Simulation summary

1. low-cristobalite SiO2(101) with single (non-geminal) silanols at an areal density of 4.9 nm⁻², ordered monolayer of the silanetriol C8H20O3Si (O-H* + R-Si(OH)3 → O-Si(OH)2R* + H2O, R = octyl): optB88-vdW on rev-vdW-DF2 geometries (remark: this kind of calculation missed its lab check; the silanes aren't cross-linked) packing density with the lowest energy per molecule (out of 2.45 and 4.9) 2.45 molecules/nm²
2. hydroxylated monoclinic HfO2(001), with 7.6 bridging OH per nm², reaction O-H* + (O)2Hf(NEtMe)2* → (O)3Hf(NEtMe)* + HNEtMe (later ligand exchange; following O-H* + Hf(NEtMe)4 → O-Hf(NEtMe)3* + HNEtMe and then O-H* + O-Hf(NEtMe)3* → (O)2Hf(NEtMe)2* + HNEtMe; the grafted Hf is bonded to three O of the surface), 1.06 nm² cell: transition-state theory on rev-vdW-DF2//r²SCAN+rVV10 (remark: r2SCAN+rVV10 missed its lab check on barriers; may be largely strain) log10 of the rate constant of crossing the barrier in s⁻¹ (100 °C) 5.7, log10 of the rate constant of crossing the barrier in s⁻¹ (200 °C) 7.4, log10 of the rate constant of crossing the barrier in s⁻¹ (300 °C) 8.4, log10 of the rate constant of crossing the barrier in s⁻¹ (400 °C) 9.1
3. amorphous InGaZnO4 of low density (5.24 g/cm³), H atom (neighbours Ga at 1.62 Å (which has 4 O); nearest O at 2.50 and 2.51 Å) at interstitial H (charge -1; as H on metal; nearest metals Ga at 1.6 Å, Zn at 2.4 Å, Zn at 2.4 Å, Zn at 2.8 Å and In at 3.0 Å): LAK on r²SCAN geometries (remark: such values missed their lab check, which had only other elements; a learned potential made the glass; usually not the lowest form at this charge) quadrupole coupling C_Q of ²H 0.062 MHz, field-gradient asymmetry η 0.16
4. tetragonal Sr-Zn compound SrZn11 (space group I4_1/amd), cell and coordinates from the r²SCAN meta-GGA: GGA-PBEsol product ρλ of resistivity and mean free path (constant mean free path, along a) 22.5 ×10⁻¹⁶ Ω m², product ρλ of resistivity and mean free path (constant mean free path, along c) 26.5 ×10⁻¹⁶ Ω m², product ρλ of resistivity and mean free path (constant mean free path, from the conductivity's mean over directions) 23.7 ×10⁻¹⁶ Ω m²
5. cubic iridium (space group Fm-3m), free-standing (111) slab, 0.67 nm thick,, 3 atomic layers thick, top surface covered by an ordered hydrogen overlayer at 7.8 atoms nm⁻²: RPBE on rescaled r²SCAN geometries (remark: not checked against measurements) adsorption energy per H atom (against ½ H2, negative if bound, without zero-point energy) -0.36 eV
6. gas-phase reaction Ti(NHMe)4 → Ti(NHMe)3 + NHMe: ωB97M-V//PBE0-D3(BJ) (remark: not checked against measurements; unsure, as CCSD(T) disagrees) bond dissociation enthalpy at 298 K 326.1 kJ/mol, Gibbs energy of reaction at 298 K and 1 bar 275 kJ/mol, Gibbs energy of reaction at 500 K and 1 bar 240 kJ/mol, Gibbs energy of reaction at 700 K and 1 bar 205 kJ/mol
7. Cl_Sc at the Al3Sc(111)/α-quartz SiO2(0001) coincidence interface with O-terminated SiO2, solute at the most open of the Sc sites, 0.87 nm² of interface per solute, matching 3:4 surface unit cells, rotated 30°, SiO2 at 1.7% and 1.7% strain: r²SCAN (remark: not checked against measurements; an idealized interface, with no sites tried inside the SiO2; the partner has distorted; a lower structure may exist; the solute relaxes over 1 Å off that site) segregation energy from a substitutional site in bulk Al3Sc (negative if bound) -3.24 eV
8. solid W(C16H20)(Me)2 (C16H20 has SMILES CC(C)(c1ccc[cH-]1)C(C)(C)c1ccc[cH-]1), molecular crystal, space group P21/c, Z = 4 in the primitive cell: rev-vdW-DF2 mean W-C bond length 2.297 Å, shortest intermolecular H-H contact 2.04 Å, shortest intermolecular C-H contact 2.67 Å, shortest intermolecular C-C contact 3.33 Å
9. reaction of Ti(N(CH3)2)2Cl2* with AlCl2* to form Ti(N(CH3)2)2Cl* and AlCl3* on Al-terminated Al3Ti(110): optB88-vdW//rev-vdW-DF2 (remark: this method puts whole depositions too far uphill) reaction energy (each species adsorbed separately) -0.07 eV
10. aqueous reaction H3PO4 + H12N4O2Si4 (SMILES O[Si]1(O)N[SiH2]N[SiH2]N[SiH2]N1) → Si(OH)2(OP(O)(OH)2)(NHSiH2NHSiH2NHSiH2NH2), non-ionized species at 1 mol·L⁻¹ in pure water, solvent not modeled explicitly: ωB97M-V/SMD//B3LYP-D4 (remark: checked against only a few measurements) Gibbs energy of reaction at 25 °C -54.1 kJ/mol, electronic energy of reaction -121.4 kJ/mol
11. substitutional Mg at the Al site in amorphous Al2O3 between two Ru(0001) electrodes, 2.4 angstrom from the electrode's outer atomic plane at interface no. 1, bonding partners 3 O and 2 Ru, 10.5×10¹³ per square centimetre: LAK (remark: one site in one model) number of Bader electrons that the electrode gains from the defect -0.40, Bader charge of the Mg atom 1.69 e
12. CoSi2 (space group Fm-3m), fluorite-type structure, in compression along [111], other stresses relaxed: r²SCAN lowest phonon frequency (over a small supercell's wavevectors without the translations, negative if imaginary, at 4% compressive strain) 2.67 THz, lowest phonon frequency (over a small supercell's wavevectors without the translations, negative if imaginary, at 6% compressive strain) 1.30 THz
13. the reaction 2 Ru(chd)(CO)3(g) + 3 SiH4(g) → Ru2Si3(s) + 2 C6H6(g) + 6 CO(g) + 8 H2(g), chd: 1,3-cyclohexadiene: ωB97M(2) with measured sublimation enthalpies and rev-vdW-DF2's formation energy of the solid (remark: the same calculation in ωB97M-V missed its lab check) reaction enthalpy at 298 K 0.45 eV
14. monoclinic ZrO2, space group P21/c, doped with dysprosium (18.8% of cation sites) and containing 4.69% compensating oxygen vacancies, zero pressure, one Zr26Dy6O61 SQS: HSE (remark: not checked against measurements) mean optical permittivity 4.31
15. the reaction Ni(acac)2* → Ni(CH3C(O)CC(CH3)O)(acac)* + H* on Al/Ni-terminated NiAl(110) precovered with 12.2 Al per nm², 1.64 nm² cell, acac: acetylacetonate: harmonic transition-state theory on RPBE//rev-vdW-DF2 (remark: may be too fast, as any rise to the separated fragments isn't counted) log10 of the reaction probability per collision from the gas (300 °C) -19.1
16. Al,Ti-codoped polar orthorhombic (Pca2_1) Hf0.5Zr0.5O2 with Al on 12.5% and Ti on 6.25% of the cation sites and compensating vacancies on 3.12% of the O sites, σ = 0, Hf13Zr13Al4Ti2O62 SQS (one configuration), monodomain, direction 1 = longest axis, direction 3 = +P defined from the fluorite structure: HSE (remark: not checked against measurements; the polar phase is strongly distorted; a more distorted form of the stress-free polar phase is lower; uncertain, as one strain is very soft) piezoelectric constant d33 -16.3 pm/V, piezoelectric constant d31 -34.7 pm/V, piezoelectric constant d32 5.3 pm/V, piezoelectric constant d15 -34.2 pm/V, piezoelectric constant d24 2.6 pm/V
17. Ru self-adatom on Ru(0001) in the presence of 0.25 ML C: RPBE (remark: not checked against measurements; the adatom is metastable, as it's lower once it enters or rearranges the surface; it may sink or react before it hops; the added element's arrangement is assumed) hopping diffusion barrier in the easiest direction 1.062 eV
18. Cu2/Si0.5Ge0.5(100)-(2×1):H (one H per surface dimer atom): r²SCAN+rVV10 (remark: this method missed its lab check; reactions weren't searched for, so a lower one may exist) energy of a form that breaks surface bonds, relative to the lowest intact form -0.97 eV
19. Ga-Zn-O in the amorphous phase (Ga:Zn at. ratio 1:5), O atom (neighbours Ga at 1.81 Å (which has 4 O), Zn at 1.90 Å (4 O), Zn at 1.95 Å (3 O); 2.83 Å from the defect) at an O vacancy (charge +1; the missing O was bonded to 1 Ga and 3 Zn; nearest metals Zn at 1.4 Å, Zn at 2.1 Å, Zn at 2.2 Å, Ga at 2.3 Å and Zn at 3.4 Å): HSE06 on r²SCAN geometries (remark: not checked against measurements; a learned potential made the glass; this form is never the stable one in HSE06) isotropic ¹⁷O hyperfine coupling -38.0 MHz, principal ¹⁷O hyperfine value (smallest in size) -29.8 MHz, principal ¹⁷O hyperfine value (middle in size) -30.0 MHz, principal ¹⁷O hyperfine value (largest in size) -54.3 MHz
20. near-interface Ga dangling bond backed by three As, HfO2 on GaAs(110), 0.9-Å depth in GaAs relative to interface 2, where the lower (110) face of GaAs meets HfO2: HSE (remark: one site in one model; this method failed its lab check on Si and SiC) vertical level above valence band of GaAs (charge +1 to 0) 1.70 eV, relaxation energy after the vertical transition (charge +1 to 0) 0.58 eV, vertical level above valence band of GaAs (charge 0 to +1) 0.45 eV, relaxation energy after the vertical transition (charge 0 to +1) 0.66 eV, mass-weighted displacement ΔQ between the charge states (+1/0) 5.2 amu^½ Å
21. monoclinic HfO2(010) between TiN(001) electrodes with 3.7 more O per nm², added O atom (bonded to 6 Ti at 2.17 to 2.22 Å; 4.2 Å into the electrode from the electrode's outer plane) at O on N's site (4.2 Å into the electrode from the electrode's outer plane) in a stack: r²SCAN (remark: one small model of the interface) Bader charge of O (ground state) -1.47 e
22. CdTiO3 with the ilmenite structure, fully relaxed: r²SCAN+rVV10 (remark: not checked against measurements; the ilmenite-type cell's phonons weren't tested) energy relative to the perovskite phase -80.5 meV per formula unit
23. a free-standing (101) film of 8 cation layers cut from polar orthorhombic (Pca21) Hf0.5Zr0.5O2, polar axis c, Hf and Zr in alternate planes, with 4 H2O taken up on each face per 37 Å² cell: r²SCAN+rVV10 (remark: not checked against measurements; it may have no barrier to the lower form; only metastable) change from the bulk in the spacing between cation layers 1 and 2 (counted from the polarization's positive face) -6.3 %, change from the bulk in the spacing between cation layers 2 and 3 (counted from the polarization's positive face) 2.1 %, change from the bulk in the spacing between cation layers 3 and 4 (counted from the polarization's positive face) 1.6 %, change from the bulk in the spacing between cation layers 4 and 5 (counted from the polarization's positive face) 0.7 %, change from the bulk in the spacing between cation layers 5 and 6 (counted from the polarization's positive face) 1.2 %, change from the bulk in the spacing between cation layers 6 and 7 (counted from the polarization's positive face) 1.0 %
24. a-HfF4, reaction Hf(OCH3)* + 3 F* → Hf vacancy + HfF3(OCH3)(g) at a top Hf atom (originally bonded to 6 F), lateral cell area of 1.39 nm²: r²SCAN+rVV10 (remark: not checked against measurements; one site of one small amorphous model) desorption energy of the etch product 3.34 eV
25. HCN_ads on copper (111): r²SCAN+rVV10//rev-vdW-DF2 (remark: the same calculation in rev-vdW-DF2 missed its lab check on binding energies) harmonic free energy of adsorption at 10 Pa (200 °C) 0.53 eV, harmonic free energy of adsorption at 10 Pa (300 °C) 0.74 eV, harmonic free energy of adsorption at 10 Pa (400 °C) 0.95 eV
26. bare Rh(111), F atom (bonded to C; one of 6 alike) of intact adsorbed hexafluoroacetylacetone (enol), coverage 1.01 per nm²: PBEsol ΔSCF on r²SCAN+rVV10 geometries (remark: not checked against measurements) core-level F 1s binding-energy shift (relative to F bonded to C in gaseous Hhfac, 1.32 Å from its heavy neighbour, after adding the adsorbate-free surface's work function) -2.21 eV
27. wurtzite gallium nitride (space group P6_3mc), vacancy-H pair (v_Ga–H_i), charge +1, spin 3/2, about Cs symmetry, nucleus: Ga with 4 N at 1.93 to 1.94 Å, 1.94 Å from the atom with the most spin, mean of 2 alike, the lower in isotropic coupling's size of 2 such: r²SCAN on HSE06 geometries (remark: a state with opposed spins is lower; the ground state is unsure; the isotropic part lacks core polarization; in a test radical the isotropic part was over 25% off the all-electron value) isotropic ⁶⁹Ga hyperfine coupling a -36.7 MHz, axial ⁶⁹Ga hyperfine coupling b (A∥ = a + 2b) -0.32 MHz
28. reaction SiN(C(CH3)(NCH3))(CH3)* → Me-amd* + Si* on Co/Si-terminated CoSi(100), Me-amd: N,N'-dimethylacetamidinate: RPBE//rev-vdW-DF2 (remark: no saddle, as the path falls straight to the products; the top lies below the separated reactants or products) energy of the proposed path's top above the adsorbed reactant -0.07 eV
29. bare α-Al2O3(0001), surface Al atom (bonded to 3 O, and to C of the adsorbate; 0.6 Å above the adsorbate-free surface's top heavy atom; one of 2 alike) beside reacted AlMe3 (split into CH3Al (on O) and 2 × CH3 (on Al)), coverage 0.73 per nm²: HSE06 ΔSCF on r²SCAN+rVV10 geometries (remark: its lab check passed, but had no case like this; other products may be lower) core-level Al 2p3/2 binding-energy shift (relative to the substrate's own line) -1.09 eV
30. O⁻ + W(OH)2⁺ ion-pair channel of gas-phase WO(OH)2 under electron impact: ωB97M-V//ωB97X-D3(BJ) (remark: not checked against measurements) thermochemical threshold energy at 0 K 13.11 eV
31. amorphous InGaZnO_x (In/Ga/Zn molar ratio 1/1/4), O atom (bonded to 1 In, 1 Ga and 2 Zn; to 2 In, 1 Ga and 1 Zn without the defect; 2.93 Å from the defect) at an O vacancy holding one H (charge -1; as H on metal; the missing O was bonded to 1 Ga and 3 Zn; nearest metals Ga at 1.7 Å, Zn at 2.0 Å, Zn at 2.5 Å, Zn at 2.6 Å and Zn at 3.3 Å): LAK on r²SCAN geometries (remark: such values missed their lab check; a learned potential made the glass; it may ionize in a larger cell; metals trap two of the electrons, and in HSE06 such forms are almost never as stable as charge +1; includes a lasting rearrangement of the glass) quadrupole coupling C_Q of ¹⁷O -2.12 MHz
32. F_O defect in a-In-Ga-Zn-O with a cation ratio of In:Ga:Zn = 1:3:2, O site originally coordinated by two Ga at 1.86 and 1.89 Å and one In at 2.19 Å: DD-PBE0 (remark: a learned potential made the glass; not checked against measurements; one site in one model; includes a lasting rearrangement of the glass) transition level below conduction band (+1/-1) 0.24 eV